the reaction Al(CH3)2Cl2* → Al(CH3)Cl2* + CH3* on Al/Co-terminated CoAl(110); RPBE//rev-vdW-DF2 (remark: this method puts whole depositions too far uphill; a bond is so stretched that an adsorbate may be little more than its pieces; a pose with a barely broken bond is lower); reaction energy at infinite separation of the adsorbed species: -0.21 eV
polar Pca2_1 Hf₀.₅Zr₀.₅O₂(001) slab between the (110) faces of two tungsten electrodes shorted together, 8 cation planes thick, ordered alloy, bcc W strained to fit the film, abrupt single-domain model, polarization counted from cubic fluorite, with 1/6 O removed for each outermost cation at its top interface, polarized toward the top interface; r²SCAN+rVV10 (remark: not checked against measurements; includes any change in the interface's reconstruction); uncorrected ΔE_red (stoichiometric → reduced interface, vs. O₂ at 0 K): 4.84 eV per O removed
phosphorus-doped oxide (PSG) with 1 P per 8 Si (Si₃₂P₄O₇₄ cell), reaction P-O + HCl → P-Cl + H-O of one molecule with one P-O bond, at a single typical bond 1.57 Å long, where the attacked phosphorus has 4 P–O bonds and the leaving oxygen has 1 O–P and 1 O–Si bonds 122° apart; PBE0-D3(BJ) on r²SCAN+rVV10 geometries (remark: barely checked against measurements; the glass is a bond-switching model; probably about 0.2 eV too low, to judge by coupled cluster on molecules); ETS (vs. free gas + empty glass): 2.26 eV; Ea (from the molecule's lowest state next to the bond): 2.71 eV
SiMe3(NMe2) adsorbed on bare monoclinic WO3(001), undissociated, 0.92 molecules/nm²; r²SCAN+rVV10; shortest N(adsorbate)-W(surface) bond length: 2.62 Å; largest Si-N bond length change upon adsorption: 0.081 Å; largest C-N bond length change upon adsorption: 0.039 Å; largest C-H bond length change upon adsorption: -0.011 Å
gaseous OsCl, name: osmium monochloride; ωB97X-D3(BJ); distance between Os and Cl: 2.160 Å
otherwise clean Si(001)-2×1, band of the Ge-Cl stretch of Cl bonded to Ge (one mode per cell) at the reacting site before the step H* + Cl* → HCl(g) (at neighbouring atoms of two dimers in one row (Si-H and Ge-Cl)), 2.4 nm² cell; r²SCAN+rVV10 (remark: not checked against measurements; this method's intensities are noisy on Si and Ge, and weak ones by twofold or more); absolute IR intensity A per cell (E-field perpendicular to the surface): 18 km/mol
Si substituting for Ti at the coincidence interface of C54 TiSi2(001) with Ta-terminated WC-type TaN(0001), one antisite atom per 1.38 nm², matched at 7:19 surface cells, rotated by 4.2°, TaN strained by -1.2% and -1.8%, with a the shortest axis and c the longest; RPBE (remark: not checked against measurements; an idealized interface, with no sites tried inside the TaN); minimum segregation energy over all sites, relative to a substitutional site in bulk TiSi₂ (negative if bound): -3.13 eV
Si–Hg pair (neutral atoms, isolated), lowest-lying state found, measured from the free-atom dissociation limit; scalar-relativistic PBE0 (remark: not checked against measurements); potential energy of interaction with the atoms 0.25 Å apart: 10421.7 eV; potential energy of interaction with the atoms 0.3 Å apart: 6683.5 eV; potential energy of interaction with the atoms 0.35 Å apart: 4502.9 eV; potential energy of interaction with the atoms 0.4 Å apart: 3140.0 eV; potential energy of interaction with the atoms 0.45 Å apart: 2235.1 eV; potential energy of interaction with the atoms 0.5 Å apart: 1620.7 eV
2H-aluminum nitride, Alᵢ, most favourable atomic arrangement for each defect charge; HSE06 hybrid DFT (remark: not checked against measurements); (+/0) level relative to the valence band maximum: 5.03 eV; pressure derivative of the (+1/0) level position above the valence-band maximum: 11 meV/GPa; pressure coefficient of EC − ε(+1/0): 33 meV/GPa
zinc-blende AlAs in F-43m, C on As's site, charge -1, atom: As with 4 Al at 2.45 to 2.53 Å, 3.9 Å from the defect; r2SCAN meta-GGA; ground-state partial charge on arsenic from Bader analysis: -1.98 e; change in As Bader charge relative to the perfect crystal: 0.01 e
fluorinated m-ZrO₂(1̄11), F areal density 18.0 × 10¹⁴ cm⁻², reaction Zr* + TMEDA(g) → Zr(TMEDA)* (TMEDA = tetramethylethylenediamine) at a top Zr atom (originally bonded to already come out onto the surface, 6.4 Å from its site, and has 6 F), restructured surface, 1.33 nm² supercell; rev-vdW-DF2//r²SCAN+rVV10 (remark: not checked against measurements; the surface has many rebuilt forms, and lower ones may exist; the surface is metastable, as it has a lower form); reaction energy of the ligand uptake step: -2.17 eV
diamond (carbon), Cd_C, charge state +1, 3 unpaired electrons, free-carrier scattering neglected, defect concentration 1 × 10²⁰ cm⁻³; r²SCAN + T-matrix and Boltzmann transport (remark: this method missed its lab check on dopants that give free carriers; leaves out scattering by the defect's spin or reorientation); average phonon-defect relaxation rate 1/τ at 4 THz, force-constant change only: 0.45 ns⁻¹; average phonon-defect relaxation rate 1/τ at 6 THz, force-constant change only: 2.6 ns⁻¹; average phonon-defect relaxation rate 1/τ at 8 THz, force-constant change only: 11 ns⁻¹; average phonon-defect relaxation rate 1/τ at 12 THz, force-constant change only: 310 ns⁻¹; average phonon-defect relaxation rate 1/τ at 16 THz, force-constant change only: 130 ns⁻¹; average phonon-defect relaxation rate 1/τ at 24 THz, force-constant change only: 110 ns⁻¹
Cl in place of one Mo atom 2.3 Å below the Mo/Si-terminated tetragonal MoSi2(110) surface, Cl relaxes off the site; rev-vdW-DF2 (remark: this method missed its lab check on pure metals; a host atom moved far off its site; metastable, as a structure with a displaced host atom lies over 1 eV lower); substitution energy of Cl for Mo (Cl referenced to gas-phase HCl minus ½ H₂, Mo to solid Mo): 6.09 eV; ΔE_seg (this site minus the equivalent site at 4.6 Å depth): -0.46 eV
bare Mo(110), reaction MoCl5 → MoCl4* + Cl* at a full inhibitor layer of methanethiol (bound by MeSH → CH3S* + ½ H2; 7.8 per nm²), 1.54 nm² cell; r²SCAN+rVV10 (remark: an unconfirmed saddle); QTAIM charge of the reacting Cl atom at the transition state: -0.66 e
hydroxylated rutile SnO2(110), with 4.7 terminal OH and 4.7 bridging OH per nm², after replacing 4.7 OH per nm² by F, 1.29 nm² cell; r²SCAN+rVV10 (remark: from a provisional projection; sensitive to the slab's thickness); mean F-Sn ICOHP for added fluorine bonded to 1 Sn: -5.31 eV; ⟨ICOBI⟩(F–Sn), added F, CN_Sn = 1: 0.50
free-standing (011) slab of monoclinic (P21/c) HfO₂ with 8 cation layers, 3 HF(ads) per side per cell, cell area 37 Å²; r²SCAN+rVV10 (remark: the same calculation in HSE06 missed its lab check; sensitive to the arrangement of H; the k-mesh can miss a band edge); ionisation energy I from bulk Ev (mean of top and bottom faces): 7.83 eV
Li–Cs pair (neutral atoms, isolated), in the lowest electronic state located; scalar-relativistic r²SCAN; highest occupied orbital eigenvalue εH at 2.4 Å: -2.85 eV; highest occupied orbital eigenvalue εH at 2.6 Å: -2.79 eV; highest occupied orbital eigenvalue εH at 2.8 Å: -2.73 eV; highest occupied orbital eigenvalue εH at 3 Å: -2.68 eV
AlEt3 adsorbed on amorphous Al2O3 with 7.2 OH per nm², undissociated, 0.90 molecules/nm²; r²SCAN+rVV10 (remark: one small patch, and a learned potential made the glass; the surface is metastable, as it has a lower form); E_def,surf: 0.30 eV; E_def(adsorbate): 0.46 eV; adsorbate-surface interaction energy relative to the deformed fragments: -2.78 eV; Ec^nl contribution to E_ads: -0.54 eV
titanium trialuminide (TiAl₃) in I4/mmm, interstitial Cl diffusion, direction of highest diffusivity, in the (001) plane, exposed to Cl₂ at 1 bar, treated as a dilute solid solution with no compound precipitation; r²SCAN + harmonic transition-state theory (remark: not checked against measurements); log10 P (permeability in atoms/m/s, T = 100 °C): -36.7; log10 P (permeability in atoms/m/s, T = 400 °C): -12.5; log10 P (permeability in atoms/m/s, T = 800 °C): -1.3
amorphous SiO2 with 4.1 OH per nm², reaction O-H* + Ir(acac)3 → O-Ir(acac)2* + Hacac (Ir(acac)3 = tris(acetylacetonato)iridium) at a full inhibitor layer of (dimethylamino)trimethylsilane (bound by SiMe3(NMe2) + H* → SiC3H9* + C2H7N; 2.8 per nm²), less one molecule per cell,, 1.45 nm² cell; HSE06-D3(BJ)//r²SCAN+rVV10 (remark: not checked against measurements; one patch of a glass that a learned potential made; the slab has a lower form); ΔE_rxn (separated reactants → adsorbed products): 0.47 eV; overall reaction energy, separated reactants to separated products: 1.33 eV
Ruddlesden-Popper form of Sr₄Ti₃O₁₀, (001) film at -2% biaxial strain, space group Cmce, the ideal Ruddlesden-Popper cell's axes a ≤ b, single domain at 0 K and fixed strain; DFT-LDA (remark: the same calculation in r2SCAN+rVV10 missed its lab check); through-thickness large-signal dielectric constant κ for a ±1 MV/cm field swing: 45.5; out-of-plane polarization change ΔP⊥ under an applied field of 1 MV/cm: 3.94 μC cm⁻²; energy density ∫E dP on charging to 1 MV/cm along the surface normal: 1.96 J/cm³
interstitial Cu atom in porous organosilicate glass (SiCOH) with two methyls per three Si atoms, net charge +1, mean of the cells; RPA on r²SCAN's orbitals (remark: not checked against measurements; the glass is a bond-switching model; from 1 of 3 cells); barrier change versus r2SCAN for 10 Å migration from the most stable site: -0.04 eV
a-InGaZnO₄ (low density, 5.53 g/cc), O atom (bonded to 2 In and 1 Ga; 2.77 Å from the defect) at an O vacancy holding one H (charge +1; as H on metal; the missing O was bonded to 1 In and 2 Ga; nearest metals Ga at 1.8 Å, Ga at 1.8 Å, In at 2.2 Å, Zn at 3.4 Å and In at 3.4 Å); r2SCAN meta-GGA (remark: such values missed their lab check; a learned potential made the glass; the sign means little, as η is near 1); ¹⁷O NMR quadrupolar coupling parameter C_Q: 3.99 MHz; EFG asymmetry parameter η: 0.95
Ga vacancy with added 3 H near the interface of amorphous SiO2 on amorphous InGaZnO4 (model 2), d_int = 2.4 Å (in a-InGaZnO₄, from interface #1); r2SCAN meta-GGA (remark: one site in one model; includes a wider rearrangement of the stack; not checked against measurements); interstitial-H binding energy (positive if bound) relative to 3 separate H_i 5.0 Å into amorphous InGaZnO₄, Fermi energy at the a-InGaZnO₄ gap center: 2.33 eV
Ni(CH₃N(CH₃)CH₂C(CH₃)O)(dmap) + H₂ product channel of the gas-phase Ni(dmap)2 + H reaction, dmap: 1-dimethylamino-2-propoxide; PBE0-D3(BJ)//ωB97X-D3(BJ) (remark: the same calculation in ωB97M-V missed its lab check on transition metals' reaction enthalpies); ΔH_rxn at 298 K: -84.5 kJ/mol
hafnium silicate (HfSiO₄) in I4₁/amd, Cu_Hf, most favourable atomic arrangement for each defect charge; HSE06 hybrid DFT (remark: the supercell may bias an open shell's anisotropy; not checked against measurements); minimum eigenvalue of the elastic dipole tensor P(q = -1), electron chemical potential at the VBM (positive for a defect that expands the host): -5.7 eV; intermediate principal value of the force dipole tensor (elastic dipole, positive for dilation of the crystal) in the -1 charge state, EF at the valence band top: -3.2 eV; maximum eigenvalue of the elastic dipole tensor Pij for q = -1 and EF = E_VBM (positive = expansive): 5.2 eV
CH₂OH(a) → CH₂(a) + OH(a) on the (110) face of CsCl-prototype RuSi terminated by both Ru and Si; r²SCAN+rVV10//rev-vdW-DF2 (remark: not checked against measurements); reaction energy at infinite separation of the adsorbed species: -0.52 eV
Pca2₁ HfO₂ with Ce on 6.25% of cation sites, the dopants filling neighbouring cation planes one after another along b, Hf₃₀Ce₂O₆₄ supercell, zero stress; HSE06 hybrid DFT (remark: not checked against measurements); Hill-averaged bulk modulus: 217 GPa; isotropic aggregate shear modulus, (GV + GR)/2: 114 GPa
Rh adatom on bare MgO(100); transition-state theory on HSE06//r²SCAN+rVV10 with r²SCAN+rVV10's prefactor (remark: the same calculation in r2SCAN+rVV10 missed its lab check on barriers; only a scale, as the barrier is under 3 kT); single-path hopping rate in the most favorable direction at 250 °C: 4.5e+10 s⁻¹; single-path hopping rate in the most favorable direction at 400 °C: 8.5e+10 s⁻¹
InGaZnO4 (R3m) with Si on 25% of the In sites (3.1×10²¹ cm⁻³), crystal with Ga and Zn in separate layers, periodic array of neutral dopants, at the undoped r2SCAN lattice, no spin-orbit coupling; LAK on r²SCAN geometries (remark: not checked against measurements); EF − E_CBM: 1.894 eV
clean (100) surface of germanium with p(2×2) ordering of buckled dimers, O atom (bonded to H and C, and to Ge of the surface) of intact adsorbed EtOH, areal coverage of 0.78 per square nanometer; r²SCAN on r²SCAN+rVV10 geometries; Bader effective charge of oxygen in the ground state: -1.18 e; O Bader charge (core-hole state, incl. hole charge): -0.77 e; Bader electrons gained by the adsorbate upon core-hole creation (overestimates the charge transfer): 0.25
β-Si₃N₄(0001) surface with OH and NH densities of 6.0 and 6.0 nm⁻², respectively, MoCl5 adsorbed, in-plane cell area 1.50 nm²; transition-state theory on HSE06-D3(BJ)//r²SCAN+rVV10 (remark: not checked against measurements; includes a surface proton's move; the slab has a lower form); activation energy for molecular desorption from the Arrhenius equation at 250 °C: 1.66 eV; log10 of the rate coefficient for molecular desorption in s⁻¹ at 150 °C: -1.9; log10 of the rate coefficient for molecular desorption in s⁻¹ at 250 °C: 1.9; log10 of the rate coefficient for molecular desorption in s⁻¹ at 350 °C: 4.5; log10 of the rate coefficient for molecular desorption in s⁻¹ at 450 °C: 6.3